Simulation summary

* Ni7PdPtFe3 (Pmm2), point defect Pd(Fe)[0] (next to 10 Ni and 2 Pt), 48 atoms per supercell: BEEF-vdW density of states within about 0.4 eV of the Fermi level 0.900 states/eV per atom, spin polarisation near the Fermi level -59.79 %, net spin moment of the cell 53.28 μB, largest spin moment on one atom 3.018 μB